According to the study of adsorption in HSE06 (starting from r²SCAN's structures), the orthorhombic Y₂Ir₃Si₅(101) surface [Ibam] has an energy of adsorption of CO from the Heyd–Scuseria–Ernzerhof (HSE06) functional of -1.816 eV.

At the the study of adsorption in HSE06 (starting from r²SCAN+rVV10's structures) level, the chalcopyrite LiInTe₂(110) surface [I-42d] shows an energy of adsorption of CO from the Heyd–Scuseria–Ernzerhof (HSE06) functional of -0.28 eV.

According to the study of adsorption in HSE06 (starting from r²SCAN's structures), the tetragonal Sr₂Pt₇AlAs₃(001) surface [I-4m2] has an energy of adsorption of CO from the Heyd–Scuseria–Ernzerhof (HSE06) functional of -1.528 eV.

At the the study of adsorption in HSE06 (starting from r²SCAN+rVV10's structures) level, the monoclinic AgAlP₂Se₆(001) surface [C2] shows an energy of adsorption of CO from the Heyd–Scuseria–Ernzerhof (HSE06) functional of 0.01 eV.

At the the study of adsorption in HSE06 (starting from r²SCAN+rVV10's structures) level, the (001) surface of Ba3In2O6 [I4/mmm] shows an energy of adsorption of CO from the Heyd–Scuseria–Ernzerhof (HSE06) functional of -0.30 eV.

At the the study of adsorption in HSE06 (starting from r²SCAN's structures) level, the (010) surface of MoAlB MAB phase [Cmcm] shows an energy of adsorption of CO from the Heyd–Scuseria–Ernzerhof (HSE06) functional of -1.679 eV.

At the the study of adsorption in HSE06 (starting from r²SCAN+rVV10's structures) level, the monoclinic BiSb₃S₆(001) surface [P2₁/m] shows an energy of adsorption of CO from the Heyd–Scuseria–Ernzerhof (HSE06) functional of -0.07 eV.

According to the study of adsorption in HSE06 (starting from r²SCAN+rVV10's structures), the tetragonal TlSn₂Br₅(101) surface [I4/mcm] has an energy of adsorption of CO from the Heyd–Scuseria–Ernzerhof (HSE06) functional of -0.05 eV.

According to the study of adsorption in HSE06 (starting from r²SCAN+rVV10's structures), the rhombohedral ErBiTe₃(11-20) surface [R3m] has an energy of adsorption of CO from the Heyd–Scuseria–Ernzerhof (HSE06) functional of -0.57 eV.

According to the study of adsorption in HSE06 (starting from r²SCAN's structures), the (001) surface of Zr2MoPd [P4/mmm] has an energy of adsorption of CO from the Heyd–Scuseria–Ernzerhof (HSE06) functional of -3.154 eV.

According to the study of adsorption in HSE06 (starting from r²SCAN's structures), the tetragonal SrCrHO₂(112) surface [P4/mmm] has an energy of adsorption of CO from the Heyd–Scuseria–Ernzerhof (HSE06) functional of 0.05 eV.

According to the study of adsorption in HSE06 (starting from r²SCAN's structures), the trigonal Mg₂ZnP₂(11-20) surface [P3m1] has an energy of adsorption of CO from the Heyd–Scuseria–Ernzerhof (HSE06) functional of -0.25 eV.

At the the study of adsorption in HSE06 (starting from r²SCAN+rVV10's structures) level, the (110) surface of Tl2HgSnTe4 [I-42m] shows an energy of adsorption of CO from the Heyd–Scuseria–Ernzerhof (HSE06) functional of -0.03 eV.

At the the study of adsorption in HSE06 (starting from r²SCAN's structures) level, the B2 HfRu(110) surface shows an energy of adsorption of CO from the Heyd–Scuseria–Ernzerhof (HSE06) functional of -2.406 eV.

According to the study of adsorption in HSE06 (starting from r²SCAN+rVV10's structures), the (001) surface of CuPtSbS2 [Pnma] (slab: large) has an energy of adsorption of CO from the Heyd–Scuseria–Ernzerhof (HSE06) functional of -0.65 eV.

According to the study of adsorption in HSE06 (starting from r²SCAN's structures), the A15 Mo₃Ge(100) surface [Pm-3n] has an energy of adsorption of CO from the Heyd–Scuseria–Ernzerhof (HSE06) functional of -1.833 eV.

At the the study of adsorption in HSE06 (starting from r²SCAN's structures) level, the monoclinic SrZn(SO₃)₂(011) surface [P2₁/c] (slab: large) shows an energy of adsorption of CO from the Heyd–Scuseria–Ernzerhof (HSE06) functional of -0.32 eV.

At the the study of adsorption in HSE06 (starting from r²SCAN's structures) level, the trigonal Hf₅TiN₆(10-10) surface [P-3m1] shows an energy of adsorption of CO from the Heyd–Scuseria–Ernzerhof (HSE06) functional of -0.968 eV.

According to the study of adsorption in HSE06 (starting from r²SCAN's structures), the (001) surface of TiTaCu [P4/nmm] has an energy of adsorption of CO from the Heyd–Scuseria–Ernzerhof (HSE06) functional of -1.261 eV.

At the the study of adsorption in HSE06 (starting from r²SCAN's structures) level, the (01-1) surface of CaGd4O7 [P-1] shows an energy of adsorption of CO from the Heyd–Scuseria–Ernzerhof (HSE06) functional of -0.20 eV.

According to the study of adsorption in HSE06 (starting from r²SCAN's structures), the tetragonal LiNiNbO₄(110) surface [P4₃22] has an energy of adsorption of CO from the Heyd–Scuseria–Ernzerhof (HSE06) functional of -0.37 eV, an energy of adsorption of H₂O from the Heyd–Scuseria–Ernzerhof (HSE06) functional of -0.65 eV and a ΔEad(CO) − ΔEad(H₂O) from hybrid DFT (HSE06) of 0.28 eV.

According to the study of adsorption in HSE06 (starting from r²SCAN's structures), the tetragonal LaRhPdGe₂(001) surface [I-4m2] has an energy of adsorption of CO from the Heyd–Scuseria–Ernzerhof (HSE06) functional of -0.908 eV.

At the the study of adsorption in HSE06 (starting from r²SCAN's structures) level, the orthorhombic K₂NaAlP₂(010) surface [Ibam] shows an energy of adsorption of CO from the Heyd–Scuseria–Ernzerhof (HSE06) functional of -0.15 eV.

According to the study of adsorption in HSE06 (starting from r²SCAN+rVV10's structures), the (10-1) surface of K3GdBr6 [C2] has an energy of adsorption of CO from the Heyd–Scuseria–Ernzerhof (HSE06) functional of -0.386 eV.